Simulation summary

crystal & system & method & remark & result \\
\hline
the reaction Co(iPr-dad)2* → Co(iPr-dad)* + iPr-dad* on Si-terminated CoSi2(111) precovered with 2.0 N(CH3)2 per nm² & 1.49 nm² cell, iPr-dad: 1,4-diisopropyl-1,4-diazabutadiene & harmonic transition-state theory on optB88-vdW//rev-vdW-DF2 & the same calculation in rev-vdW-DF2 missed its lab check on clean surfaces' barriers; the barrier may be too high, as the path starts above the reactants' lowest state; DFT didn't follow the whole path; may be too fast, as any rise to the separated fragments isn't counted & log10 kf(200 °C) in s⁻¹ -8.9; log10 kf(300 °C) in s⁻¹ -5.7; log10 kf(400 °C) in s⁻¹ -3.5; log₁₀ of the reaction probability per gas-surface collision at 300 °C, without blocking by the layer -13.2 \\
decomposition of surface-bound CH₂C(O)CHCHCHCH to surface-bound CH₂C(O)CHCHCHC and hydrogen adatom on Pt(111) & - & harmonic transition-state theory on optB88-vdW//rev-vdW-DF2 & the same calculation in rev-vdW-DF2 missed its lab check on barriers & log10 kf(200 °C) in s⁻¹ 4.6; log10 kf(300 °C) in s⁻¹ 6.1; log10 kf(400 °C) in s⁻¹ 7.2; log10 of the reverse reaction rate per site in s⁻¹ at unit coverages and 300 °C 7.1 \\
the reaction OCHCHCO* → OCCHCO* + H* on Rh(100) & - & harmonic transition-state theory on optB88-vdW//rev-vdW-DF2 & the same calculation in rev-vdW-DF2 missed its lab check on barriers & log10 kf(200 °C) in s⁻¹ 7.2; log10 kf(300 °C) in s⁻¹ 8.3; log10 kf(400 °C) in s⁻¹ 9.2; log10 of the reverse reaction rate per site in s⁻¹ at unit coverages and 300 °C 7.9; log₁₀ of the surface reaction probability per collision from the gas phase at 300 °C 0.0 \\
reaction Ru(cyclo[CH2CHCHCHCHCH])(PhEt)* → Ru(PhEt)* + cyclo[CH2CHCHCHCHCH]* on Ru(10-11) & PhEt: ethylbenzene & harmonic transition-state theory on rev-vdW-DF2 & this method missed its lab check on barriers; an adsorbate's ring lies on the surface, and has nearly left its metal; the saddle is mainly another motion than the bond's breaking & log10 kf(200 °C) in s⁻¹ 10.6; log10 kf(300 °C) in s⁻¹ 11.0; log10 kf(400 °C) in s⁻¹ 11.3 \\
reaction H2* → 2 H* on Si-terminated MnP-type RhSi(011) (axes b < a < c) precovered with 15.2 H per nm² & 1.58 nm² cell & harmonic transition-state theory on RPBE//rev-vdW-DF2 & - & log10 kf(200 °C) in s⁻¹ 6.2; log10 kf(300 °C) in s⁻¹ 6.9; log10 kf(400 °C) in s⁻¹ 7.3; log10 of the reverse reaction rate per site in s⁻¹ at unit coverages and 300 °C 12.5 \\
elementary step Ir(CH₂CHCH₂)₃* → Ir(CH₂CHCH₂)₂(CH₂CCH₂)* + H* on CO-covered Ir(211) with 7.7 preadsorbed CO per nm² & 1.82 nm² cell & harmonic transition-state theory on optB88-vdW//rev-vdW-DF2 & the same calculation in rev-vdW-DF2 missed its lab check on clean surfaces' barriers; may be too fast, as any rise to the separated fragments isn't counted & log10 kf(200 °C) in s⁻¹ 3.5; log10 kf(300 °C) in s⁻¹ 5.2; log10 kf(400 °C) in s⁻¹ 6.3 \\
the reaction cyclo[CH2CH2CH2CH2CH2]* → cyclo[CH2CH2CH2CH2CH]* + H* on Si-terminated Mo5Si3(110) & - & harmonic transition-state theory on optB88-vdW//rev-vdW-DF2 & the same calculation in rev-vdW-DF2 missed its lab check on barriers & log10 kf(200 °C) in s⁻¹ 0.8; log10 kf(300 °C) in s⁻¹ 2.7; log10 kf(400 °C) in s⁻¹ 4.0; log10 of the reverse reaction rate per site in s⁻¹ at unit coverages and 300 °C 1.9; log₁₀ of the surface reaction probability per collision from the gas phase at 300 °C -8.4 \\
step Al(C₂H₅)₃* → Al(C₂H₅)₂* + C₂H₅* on the (001) surface of η2-CuAl (b < c < a) with Al/Cu termination & - & harmonic transition-state theory on rev-vdW-DF2 & this method missed its lab check on barriers; the saddle has no imaginary mode on a rigid slab & log10 kf(200 °C) in s⁻¹ 11.9; log10 kf(300 °C) in s⁻¹ 11.9; log10 kf(400 °C) in s⁻¹ 12.0; log10 of the reverse reaction rate per site in s⁻¹ at unit coverages and 300 °C 8.1; log₁₀ of the surface reaction probability per collision from the gas phase at 300 °C 0.0 \\
elimination of one N(CH₃)₂ ligand from surface-bound Mo((CH₃)₃CN)2(N(CH₃)₂)2, leaving Mo((CH₃)₃CN)2(N(CH₃)₂)* and N(CH₃)₂* on Mo(110) with a 14.3 Al/nm² precoverage & 1.75 nm² cell & harmonic transition-state theory on optB88-vdW//rev-vdW-DF2 & the same calculation in rev-vdW-DF2 missed its lab check on clean surfaces' barriers; may be too fast, as any rise to the separated fragments isn't counted & log10 kf(200 °C) in s⁻¹ 10.7; log10 kf(300 °C) in s⁻¹ 11.1; log10 kf(400 °C) in s⁻¹ 11.3; log₁₀ of the surface reaction probability per collision from the gas phase at 300 °C 0.0 \\
the reaction Si2H6* → 2 SiH3* on Si-terminated Mo3Si(110) precovered with 3.0 CO per nm² & 1.35 nm² cell & harmonic transition-state theory on RPBE//rev-vdW-DF2 & an adsorbate has partly split & log10 kf(200 °C) in s⁻¹ 11.4; log10 kf(300 °C) in s⁻¹ 11.6; log10 kf(400 °C) in s⁻¹ 11.8 \\
scission of surface-bound W(CH₂)(CH₃)₅ into surface-bound W(CH₃)₅ and CH₂ on W(110) & - & harmonic transition-state theory on r2SCAN+rVV10//rev-vdW-DF2 & the same calculation in rev-vdW-DF2 missed its lab check on barriers & log10 kf(200 °C) in s⁻¹ 12.3; log10 kf(300 °C) in s⁻¹ 12.5; log10 kf(400 °C) in s⁻¹ 12.6 \\
the reaction Al(iPr-amd)I2* → AlI2* + iPr-amd* on Al-terminated Ni2Al3(10-11) & iPr-amd: N,N'-diisopropylacetamidinate & harmonic transition-state theory on rev-vdW-DF2 & this method missed its lab check on barriers; the barrier may be far too high, as the path may not begin at the reactant's lowest pose; only an estimate, as no saddle converged & log10 kf(200 °C) in s⁻¹ 3.6; log10 kf(300 °C) in s⁻¹ 5.5; log10 kf(400 °C) in s⁻¹ 6.8; log10 of the reverse reaction rate per site in s⁻¹ at unit coverages and 300 °C 1.0; log₁₀ of the surface reaction probability per collision from the gas phase at 300 °C 0.0 \\
AlI₃* → AlI₂* + I* on Al/Co-terminated CoAl(110) with 3.3 preadsorbed PF₃ per nm² & 0.91 nm² cell & harmonic transition-state theory on rev-vdW-DF2 & this method missed its lab check on clean surfaces' barriers; an adsorbed state may be short-lived; the layer rearranges into a higher form than its reference, and a lower one may exist; may be too fast, as any rise to the separated fragments isn't counted & log10 kf(200 °C) in s⁻¹ 9.3; log10 kf(300 °C) in s⁻¹ 9.8; log10 kf(400 °C) in s⁻¹ 10.2 \\
surface reaction Mo(NH)(PF3)4(ads) → Mo(NH)(PF3)3(ads) + PF3(ads) on Mo/N-terminated β-Mo2N(001) & - & harmonic transition-state theory on RPBE//rev-vdW-DF2 & a bond is so stretched that an adsorbate may be little more than its pieces; further bonds break past the saddle & log10 kf(200 °C) in s⁻¹ 10.8; log10 kf(300 °C) in s⁻¹ 11.1; log10 kf(400 °C) in s⁻¹ 11.4 \\
surface reaction CH₃C(CH₂)NH₂_ads → CH₂C(CH₂)NH₂_ads + H_ads on NiSi(010) terminated by both Ni and Si atoms (axis convention b < a < c) & - & harmonic transition-state theory on RPBE//rev-vdW-DF2 & a much lower path may exist & log10 kf(200 °C) in s⁻¹ 0.4; log10 kf(300 °C) in s⁻¹ 2.8; log10 kf(400 °C) in s⁻¹ 4.4; log10 of the reverse reaction rate per site in s⁻¹ at unit coverages and 300 °C 3.3; log₁₀ of the surface reaction probability per collision from the gas phase at 300 °C -6.5 \\
C₂H₄(ads) → CH₂CH(ads) + H(ads) on Al-terminated NiAl(100) & - & harmonic transition-state theory on RPBE//rev-vdW-DF2 & - & log10 kf(200 °C) in s⁻¹ -0.7; log10 kf(300 °C) in s⁻¹ 1.7; log10 kf(400 °C) in s⁻¹ 3.4; log10 of the reverse reaction rate per site in s⁻¹ at unit coverages and 300 °C 2.8; log₁₀ of the surface reaction probability per collision from the gas phase at 300 °C -4.1 \\
bromine transfer from adsorbed HfBr₂ to the Si-terminated HfSi(210) surface (b < c < a setting) to form adsorbed HfBr & - & harmonic transition-state theory on RPBE//rev-vdW-DF2 & - & log10 kf(200 °C) in s⁻¹ 0.1; log10 kf(300 °C) in s⁻¹ 2.3; log10 kf(400 °C) in s⁻¹ 3.8; log10 of the reverse reaction rate per site in s⁻¹ at unit coverages and 300 °C 10.5 \\
acac(ads) + CH₃CH₂OH(ads) → Hacac(ads) + CH₃CH₂O(ads) on Cu(111) & Hacac: acetylacetone (enol), acac: acetylacetonate & harmonic transition-state theory on optB88-vdW//rev-vdW-DF2 & the same calculation in rev-vdW-DF2 missed its lab check on barriers; a lower minimum lies just before the saddle & log10 of the site-normalized forward rate constant in s⁻¹ at unit coverages, 200 °C 11.8; log10 of the site-normalized forward rate constant in s⁻¹ at unit coverages, 300 °C 11.7; log10 of the site-normalized forward rate constant in s⁻¹ at unit coverages, 400 °C 11.6 \\
reaction TiF₄* → TiF₃* + F* on Al-terminated Al₃Ti(110) precovered with 15.0 F per nm² & 1.4 nm² cell & harmonic transition-state theory on optB88-vdW//rev-vdW-DF2 & the same calculation in rev-vdW-DF2 missed its lab check on clean surfaces' barriers; the surface itself rearranges; an adsorbed state may be short-lived; the layer has a lower arrangement that the search missed; the layer rearranges into a higher form than its reference, and a lower one may exist; may include a further rebuilding of the surface; a lower path, on which other bonds change too, may exist; only an estimate, as no saddle converged; may be too fast, as any rise to the separated fragments isn't counted & log10 kf(200 °C) in s⁻¹ -13.1; log10 kf(300 °C) in s⁻¹ -8.8; log10 kf(400 °C) in s⁻¹ -5.7 \\
reaction Hf(NH3)Cp2* → Hf(NH3)(Cp)* + (Cp)* on Hf/N-terminated HfN(100) & - & harmonic transition-state theory on rev-vdW-DF2 & this method missed its lab check on barriers; the barrier may be far too high, as the path may not begin at the reactant's lowest pose & log10 kf(200 °C) in s⁻¹ 8.3; log10 kf(300 °C) in s⁻¹ 9.5; log10 kf(400 °C) in s⁻¹ 10.3; log10 of the reverse reaction rate per site in s⁻¹ at unit coverages and 300 °C 8.1 \\
reaction Al(N(CH₃)₂)3* → Al(N(CH₃)₂)2* + N(CH₃)₂* on Al/Sc-terminated Al₃Sc(111) precovered with 7.9 Br per nm² & 2.03 nm² cell & harmonic transition-state theory on optB88-vdW//rev-vdW-DF2 & the same calculation in rev-vdW-DF2 missed its lab check on clean surfaces' barriers; the surface itself rearranges; the layer rearranges into a higher form than its reference, and a lower one may exist; only an estimate, as no saddle converged; may be too fast, as any rise to the separated fragments isn't counted & log10 kf(200 °C) in s⁻¹ -10.9; log10 kf(300 °C) in s⁻¹ -7.1; log10 kf(400 °C) in s⁻¹ -4.4; log₁₀ of the reaction probability per gas-surface collision at 300 °C, without blocking by the layer -16.0 \\
the reaction SiH2N(CH3)2* → SiHN(CH3)2* + H* on Si/Ti-terminated Ti5Si3(0001) & - & harmonic transition-state theory on RPBE//rev-vdW-DF2 & the program warned about an electronic state & log10 kf(200 °C) in s⁻¹ 7.1; log10 kf(300 °C) in s⁻¹ 8.2; log10 kf(400 °C) in s⁻¹ 8.9; log10 of the reverse reaction rate per site in s⁻¹ at unit coverages and 300 °C 2.4 \\
reaction PtCl2(CO)2* → PtCl2(CO)* + CO* on Si-terminated PtSi(011) (axes b < a < c) precovered with 5.7 Cl per nm² & 1.58 nm² cell & harmonic transition-state theory on r2SCAN+rVV10//rev-vdW-DF2 & the same calculation in rev-vdW-DF2 missed its lab check on clean surfaces' barriers; the saddle has no imaginary mode on a rigid slab; the surface itself rearranges; the layer rearranges into a higher form than its reference, and a lower one may exist; may be too fast, as any rise to the separated fragments isn't counted & log10 kf(200 °C) in s⁻¹ -1.6; log10 kf(300 °C) in s⁻¹ 0.7; log10 kf(400 °C) in s⁻¹ 2.3; log₁₀ of the reaction probability per gas-surface collision at 300 °C, without blocking by the layer -12.2 \\
hydrogen transfer from cyclo[CH₂CH₂CH₂CH₂CH₂]* to the Al-terminated D0_23-ZrAl₃(110) surface, giving cyclo[CH₂CH₂CH₂CH₂CH]* + H* & - & harmonic transition-state theory on optB88-vdW//rev-vdW-DF2 & the same calculation in rev-vdW-DF2 missed its lab check on barriers & log10 kf(200 °C) in s⁻¹ -0.9; log10 kf(300 °C) in s⁻¹ 1.3; log10 kf(400 °C) in s⁻¹ 2.9; log10 of the reverse reaction rate per site in s⁻¹ at unit coverages and 300 °C 2.8; log₁₀ of the surface reaction probability per collision from the gas phase at 300 °C -10.3 \\
the reaction SiH2Cl2* → SiHCl2* + H* on Ni-terminated δ-Ni2Si(100) (axes b < a < c) precovered with 22.9 Ni per nm² & 1.05 nm² cell & harmonic transition-state theory on r2SCAN+rVV10//rev-vdW-DF2 & the same calculation in rev-vdW-DF2 missed its lab check on clean surfaces' barriers; may include the slab's own magnetism; an adsorbed state may be short-lived; it may split as it lands; the saddle is mainly another motion than the bond's breaking & log10 kf(200 °C) in s⁻¹ 11.9; log10 kf(300 °C) in s⁻¹ 11.9; log10 kf(400 °C) in s⁻¹ 12.0 \\
SiH₃Cl* → SiH₃* + Cl* on the Si-terminated TaSi₂(10-12) surface with 7.9 CH₃O/nm² preadsorbed & 1.53 nm² cell & harmonic transition-state theory on optB88-vdW//rev-vdW-DF2 & the same calculation in rev-vdW-DF2 missed its lab check on clean surfaces' barriers; the surface itself rearranges; an adsorbed state may be short-lived; it may split as it lands; the layer has a lower arrangement that the search missed; the search may have missed a lower arrangement of the layer; may include a further rebuilding of the surface; no saddle, and the path may rise further & log10 kf(200 °C) in s⁻¹ 9.2; log10 kf(300 °C) in s⁻¹ 9.8; log10 kf(400 °C) in s⁻¹ 10.3 \\
CH₂OH* dissociation to CHOH* and H* on Mo/Si-terminated t-MoSi₂(110) & - & harmonic transition-state theory on r2SCAN+rVV10//rev-vdW-DF2 & the same calculation in rev-vdW-DF2 missed its lab check on barriers & log10 kf(200 °C) in s⁻¹ 6.6; log10 kf(300 °C) in s⁻¹ 7.9; log10 kf(400 °C) in s⁻¹ 8.8; log10 of the reverse reaction rate per site in s⁻¹ at unit coverages and 300 °C 7.6 \\
step Co(CH₃CH(CH₃)NC(CH₃)NC(CH₃)CH₃)* → Co* + CH₃CH(CH₃)NC(CH₃)NC(CH₃)CH₃* on the (100) face of CoSi, Co/Si-terminated & - & harmonic transition-state theory on optB88-vdW//rev-vdW-DF2 & the same calculation in rev-vdW-DF2 missed its lab check on barriers; the path may rise further; only an estimate, as no saddle converged & log10 kf(200 °C) in s⁻¹ 2.4; log10 kf(300 °C) in s⁻¹ 4.3; log10 kf(400 °C) in s⁻¹ 5.6; log10 of the reverse reaction rate per site in s⁻¹ at unit coverages and 300 °C 8.8 \\
reaction Ti(N(CH3)2)2Cl* → Ti(N(CH3)2)Cl* + N(CH3)2* on N/Ti-terminated TiN(100) & - & harmonic transition-state theory on RPBE//rev-vdW-DF2 & - & log10 kf(200 °C) in s⁻¹ -2.0; log10 kf(300 °C) in s⁻¹ 0.7; log10 kf(400 °C) in s⁻¹ 2.6; log10 of the reverse reaction rate per site in s⁻¹ at unit coverages and 300 °C 3.6 \\
reaction SiCl₂CH₃* → CH₃* + SiCl₂* on Si/Ti-terminated C54-TiSi₂(131) (axes a < b < c) & - & harmonic transition-state theory on optB88-vdW//rev-vdW-DF2 & the same calculation in rev-vdW-DF2 missed its lab check on barriers & log10 kf(200 °C) in s⁻¹ -5.8; log10 kf(300 °C) in s⁻¹ -2.6; log10 kf(400 °C) in s⁻¹ -0.3; log10 of the reverse reaction rate per site in s⁻¹ at unit coverages and 300 °C -2.1 \\
RuCl₂(CO)₃* → RuCl₂(CO)₂* + CO* on Al/Ru-terminated RuAl(110) & - & harmonic transition-state theory on RPBE//rev-vdW-DF2 & the barrier may be too low, as DFT didn't follow the whole path; it probably has a faster way to split & log10 kf(200 °C) in s⁻¹ 10.4; log10 kf(300 °C) in s⁻¹ 10.8; log10 kf(400 °C) in s⁻¹ 11.2; log10 of the reverse reaction rate per site in s⁻¹ at unit coverages and 300 °C 4.2; log₁₀ of the surface reaction probability per collision from the gas phase at 300 °C 0.0 \\
AlHI₂* → AlI₂* + H*, Al/Cu-terminated θ-CuAl₂(101) & - & harmonic transition-state theory on RPBE//rev-vdW-DF2 & - & log10 kf(200 °C) in s⁻¹ 11.0; log10 kf(300 °C) in s⁻¹ 11.3; log10 kf(400 °C) in s⁻¹ 11.5; log10 of the reverse reaction rate per site in s⁻¹ at unit coverages and 300 °C 9.5; log₁₀ of the surface reaction probability per collision from the gas phase at 300 °C 0.0 \\